Within HSE06 hybrid DFT, AgInNi in F-43m, #216 is found to have a C44 of 12.21 GPa, a Poisson's ratio (Voigt–Reuss–Hill average) of 0.419, a polycrystalline longitudinal elastic wave velocity v_l of 3.564 km s⁻¹, a S-wave velocity of the polycrystalline material of 1.329 km s⁻¹ and a Debye temperature from elastic wave velocities of 169.7 K.
Within r2SCAN meta-GGA, GaNiSn in F-43m, #216 is found to have a C44 of 45.22 GPa, a Poisson's ratio (Voigt–Reuss–Hill average) of 0.317, a polycrystalline longitudinal elastic wave velocity v_l of 4.574 km s⁻¹, a S-wave velocity of the polycrystalline material of 2.368 km s⁻¹ and a Debye temperature from elastic wave velocities of 305.7 K.
Within SevenNet-l3i5 (machine-learned potential), AuLaSeTe in R-3m, #166 is found to have a C44 of 6.57 GPa, a Poisson's ratio (Voigt–Reuss–Hill average) of 0.362, a polycrystalline longitudinal elastic wave velocity v_l of 2.602 km s⁻¹, a S-wave velocity of the polycrystalline material of 1.209 km s⁻¹ and a Debye temperature from elastic wave velocities of 127.3 K.
Within DFT (PBEsol), NbPt3 in Pm-3m, #221 is found to have a C44 of 98.44 GPa, a Poisson's ratio (Voigt–Reuss–Hill average) of 0.355, a polycrystalline longitudinal elastic wave velocity v_l of 4.682 km s⁻¹, a S-wave velocity of the polycrystalline material of 2.218 km s⁻¹ and a Debye temperature from elastic wave velocities of 298.6 K.
Within MACE-MPA-0 (machine-learned potential), In3Al2P2Bi3 in R3m is found to have a C44 of 11.84 GPa, a Poisson's ratio (Voigt–Reuss–Hill average) of 0.378, a polycrystalline longitudinal elastic wave velocity v_l of 3.239 km s⁻¹, a S-wave velocity of the polycrystalline material of 1.435 km s⁻¹ and a Debye temperature from elastic wave velocities of 153.5 K.
AgCu2Sn2 in P-3m1, #164 was studied in PET-OMAD-S (machine-learned potential), where its C44 equals 15.13 GPa, its Poisson's ratio (Voigt–Reuss–Hill average) equals 0.432, its polycrystalline longitudinal elastic wave velocity v_l equals 3.303 km s⁻¹, its S-wave velocity of the polycrystalline material equals 1.145 km s⁻¹ and its Debye temperature from elastic wave velocities equals 147.1 K.
Within DFT-LDA, MoV in Pm-3m, #221 is found to have a C44 of 56.86 GPa, a Poisson's ratio (Voigt–Reuss–Hill average) of 0.356, a polycrystalline longitudinal elastic wave velocity v_l of 6.415 km s⁻¹, a S-wave velocity of the polycrystalline material of 3.030 km s⁻¹ and a Debye temperature from elastic wave velocities of 424.1 K.
Within MACE-MPA-0 (machine-learned potential), AgN2Ti3 in P6_3/mmc, #194 is found to have a C44 of 46.54 GPa, a Poisson's ratio (Voigt–Reuss–Hill average) of 0.309, a polycrystalline longitudinal elastic wave velocity v_l of 6.356 km s⁻¹, a S-wave velocity of the polycrystalline material of 3.344 km s⁻¹ and a Debye temperature from elastic wave velocities of 481.4 K.
Within PET-OMAD-S (machine-learned potential), ordered Na0.5K0.5CdAs in P4mm, #99 is found to have a C44 of 11.69 GPa, a Poisson's ratio (Voigt–Reuss–Hill average) of 0.277, a polycrystalline longitudinal elastic wave velocity v_l of 3.138 km s⁻¹, a S-wave velocity of the polycrystalline material of 1.744 km s⁻¹ and a Debye temperature from elastic wave velocities of 196.9 K.
Within DFT (PBEsol), Ba2Sb in Fm-3m, #225 is found to have a C44 of 6.51 GPa, a Poisson's ratio (Voigt–Reuss–Hill average) of 0.351, a polycrystalline longitudinal elastic wave velocity v_l of 2.800 km s⁻¹, a S-wave velocity of the polycrystalline material of 1.341 km s⁻¹ and a Debye temperature from elastic wave velocities of 126.6 K.
GeSc2Zn3 in R-3m, #166 was studied in MACE-MPA-0 (machine-learned potential), where its C44 equals 55.94 GPa, its Poisson's ratio (Voigt–Reuss–Hill average) equals 0.261, its polycrystalline longitudinal elastic wave velocity v_l equals 5.170 km s⁻¹, its S-wave velocity of the polycrystalline material equals 2.939 km s⁻¹ and its Debye temperature from elastic wave velocities equals 379.3 K.
AsCdInS in R3m, #160 was studied in DFT-LDA, where its C44 equals 20.35 GPa, its Poisson's ratio (Voigt–Reuss–Hill average) equals 0.333, its polycrystalline longitudinal elastic wave velocity v_l equals 4.196 km s⁻¹, its S-wave velocity of the polycrystalline material equals 2.099 km s⁻¹ and its Debye temperature from elastic wave velocities equals 238.0 K.
Within HSE06 hybrid DFT, CuMgPtTi in F-43m, #216 is found to have a C44 of 82.97 GPa, a Poisson's ratio (Voigt–Reuss–Hill average) of 0.333, a polycrystalline longitudinal elastic wave velocity v_l of 4.798 km s⁻¹, a S-wave velocity of the polycrystalline material of 2.401 km s⁻¹ and a Debye temperature from elastic wave velocities of 324.6 K.
Within MACE-MPA-0 (machine-learned potential), AcNaPb2Se4 in I4/mmm, #139 is found to have a C44 of 13.57 GPa, a highest phonon frequency at q = 0 for the cell used in the calculation of 135.2 cm-1, a Poisson's ratio (Voigt–Reuss–Hill average) of 0.279, a polycrystalline longitudinal elastic wave velocity v_l of 3.220 km s⁻¹, a S-wave velocity of the polycrystalline material of 1.783 km s⁻¹ and a Debye temperature from elastic wave velocities of 190.1 K.
AgCuGeHgS4 in I-4, #82 was studied in PET-OMat-S (machine-learned potential), where its C44 equals 29.35 GPa, its Poisson's ratio (Voigt–Reuss–Hill average) equals 0.341, its polycrystalline longitudinal elastic wave velocity v_l equals 4.063 km s⁻¹, its S-wave velocity of the polycrystalline material equals 1.996 km s⁻¹ and its Debye temperature from elastic wave velocities equals 238.1 K.
Within PET-OMAD-S (machine-learned potential), SrMg2SnSi in I4mm is found to have a C44 of 26.84 GPa, a Poisson's ratio (Voigt–Reuss–Hill average) of 0.254, a polycrystalline longitudinal elastic wave velocity v_l of 4.563 km s⁻¹, a S-wave velocity of the polycrystalline material of 2.619 km s⁻¹ and a Debye temperature from elastic wave velocities of 297.8 K.
Mg2PtAg in P4/mmm was studied in SevenNet-l3i5 (machine-learned potential), where its C44 equals 36.39 GPa, its Poisson's ratio (Voigt–Reuss–Hill average) equals 0.413, its polycrystalline longitudinal elastic wave velocity v_l equals 3.745 km s⁻¹, its S-wave velocity of the polycrystalline material equals 1.443 km s⁻¹ and its Debye temperature from elastic wave velocities equals 189.1 K.
half-Heusler CoSnTa was studied in DFT-LDA, where its C44 equals 85.64 GPa, its Poisson's ratio (Voigt–Reuss–Hill average) equals 0.284, its polycrystalline longitudinal elastic wave velocity v_l equals 5.200 km s⁻¹, its S-wave velocity of the polycrystalline material equals 2.856 km s⁻¹ and its Debye temperature from elastic wave velocities equals 371.8 K.
Within PET-OMat-S (machine-learned potential), CoCu2In2 in P3m1, #156 is found to have a C44 of 43.46 GPa, a Poisson's ratio (Voigt–Reuss–Hill average) of 0.359, a polycrystalline longitudinal elastic wave velocity v_l of 4.005 km s⁻¹, a S-wave velocity of the polycrystalline material of 1.878 km s⁻¹ and a Debye temperature from elastic wave velocities of 246.6 K.
AlCoIrZr in F-43m, #216 was studied in HSE12s, where its C44 equals 108.5 GPa, its highest spin moment of any atom equals 1.763 μB, its Poisson's ratio (Voigt–Reuss–Hill average) equals 0.285, its polycrystalline longitudinal elastic wave velocity v_l equals 5.486 km s⁻¹, its S-wave velocity of the polycrystalline material equals 3.010 km s⁻¹ and its Debye temperature from elastic wave velocities equals 402.4 K.
Ag2GeHgTe4 in I-42m, #121 was studied in DFT (PBEsol), where its C44 equals 20.53 GPa, its Poisson's ratio (Voigt–Reuss–Hill average) equals 0.367, its polycrystalline longitudinal elastic wave velocity v_l equals 3.143 km s⁻¹, its S-wave velocity of the polycrystalline material equals 1.442 km s⁻¹ and its Debye temperature from elastic wave velocities equals 153.6 K.
Within DFT (PBEsol), Cs2SiH6 in Fm-3m is found to have a C44 of 9.93 GPa, a Poisson's ratio (Voigt–Reuss–Hill average) of 0.283, a polycrystalline longitudinal elastic wave velocity v_l of 3.015 km s⁻¹, a S-wave velocity of the polycrystalline material of 1.657 km s⁻¹ and a Debye temperature from elastic wave velocities of 217.9 K.
Co4Cr3Zn in R-3m, #166 was studied in MACE-MPA-0 (machine-learned potential), where its C44 equals 45.97 GPa, its Poisson's ratio (Voigt–Reuss–Hill average) equals 0.374, its polycrystalline longitudinal elastic wave velocity v_l equals 5.273 km s⁻¹, its S-wave velocity of the polycrystalline material equals 2.363 km s⁻¹ and its Debye temperature from elastic wave velocities equals 349.4 K.
ordered Mg0.8Zn0.2O in R3m, #160 was studied in SevenNet-l3i5 (machine-learned potential), where its C44 equals 38.41 GPa, its Poisson's ratio (Voigt–Reuss–Hill average) equals 0.331, its polycrystalline longitudinal elastic wave velocity v_l equals 7.367 km s⁻¹, its S-wave velocity of the polycrystalline material equals 3.700 km s⁻¹ and its Debye temperature from elastic wave velocities equals 534.9 K.
Within DFT (PBEsol), RbLiCdF6 in P312 is found to have a C44 of 11.81 GPa, a Poisson's ratio (Voigt–Reuss–Hill average) of 0.350, a polycrystalline longitudinal elastic wave velocity v_l of 3.200 km s⁻¹, a S-wave velocity of the polycrystalline material of 1.536 km s⁻¹ and a Debye temperature from elastic wave velocities of 200.4 K.
Within MACE-MPA-0+D3(BJ) (machine-learned potential), P4SiTl2Zn in I-42m, #121 is found to have a C44 of 33.93 GPa, a Poisson's ratio (Voigt–Reuss–Hill average) of 0.345, a polycrystalline longitudinal elastic wave velocity v_l of 4.519 km s⁻¹, a S-wave velocity of the polycrystalline material of 2.198 km s⁻¹ and a Debye temperature from elastic wave velocities of 260.2 K.
scheelite-type barium tungstate in I4_1/a, #88 was studied in r2SCAN meta-GGA, where its C44 equals 28.37 GPa, its Poisson's ratio (Voigt–Reuss–Hill average) equals 0.318, its polycrystalline longitudinal elastic wave velocity v_l equals 3.942 km s⁻¹, its S-wave velocity of the polycrystalline material equals 2.035 km s⁻¹ and its Debye temperature from elastic wave velocities equals 264.6 K.
Within MACE-MPA-0 (machine-learned potential), Ag2AuNb in I4/mmm, #139 (remark: doubtful: it relaxed to a cell whose proportions differ from the given one's by over 8%) is found to have a C44 of 62.01 GPa, a Poisson's ratio (Voigt–Reuss–Hill average) of 0.366, a polycrystalline longitudinal elastic wave velocity v_l of 3.903 km s⁻¹, a S-wave velocity of the polycrystalline material of 1.794 km s⁻¹ and a Debye temperature from elastic wave velocities of 229.9 K.
Within MACE-MPA-0 (machine-learned potential), ordered Lu2TiMg0.5Zn0.5N in I4/mmm, #139 is found to have a C44 of 69.61 GPa, a Poisson's ratio (Voigt–Reuss–Hill average) of 0.250, a polycrystalline longitudinal elastic wave velocity v_l of 4.723 km s⁻¹, a S-wave velocity of the polycrystalline material of 2.726 km s⁻¹ and a Debye temperature from elastic wave velocities of 341.3 K.
Zr4Sn2CN in P-3m1 was studied in PET-OMat-S (machine-learned potential), where its C44 equals 82.98 GPa, its Poisson's ratio (Voigt–Reuss–Hill average) equals 0.269, its polycrystalline longitudinal elastic wave velocity v_l equals 5.525 km s⁻¹, its S-wave velocity of the polycrystalline material equals 3.107 km s⁻¹ and its Debye temperature from elastic wave velocities equals 394.1 K.
CuGaHg2Se4 in I-42m, #121 was studied in PET-OMat-S (machine-learned potential), where its C44 equals 28.19 GPa, its Poisson's ratio (Voigt–Reuss–Hill average) equals 0.326, its polycrystalline longitudinal elastic wave velocity v_l equals 3.378 km s⁻¹, its S-wave velocity of the polycrystalline material equals 1.717 km s⁻¹ and its Debye temperature from elastic wave velocities equals 192.2 K.
YCuP2 in I-4m2 was studied in PET-OMat-S (machine-learned potential), where its C44 equals 65.61 GPa, its Poisson's ratio (Voigt–Reuss–Hill average) equals 0.240, its polycrystalline longitudinal elastic wave velocity v_l equals 5.994 km s⁻¹, its S-wave velocity of the polycrystalline material equals 3.507 km s⁻¹ and its Debye temperature from elastic wave velocities equals 443.8 K.